Computed values

densified a-SiO₂, one H2O molecule, closest guest–host pair H···O at 1.69 Å, in one cell's bottleneck, bounded by a ring of 10 Si plus 10 O and centred 1.91 Å from the nearest atom of the glass without the guest | rev-vdW-DF2 on r2SCAN+rVV10 geometries (remark: not checked against measurements; the glass is a bond-switching model) | E_a for permeation (highest transition state on the easiest route through the glass vs. the free gas) 0.68 eV | diffusion activation energy E_D (maximum along the most favourable pathway through the glass, measured from the most stable site) 1.19 eV